Computed values

## CoNb₄Pt₃Si₄ [#6]
PBEsol results
ΔHf: -0.86 eV atom⁻¹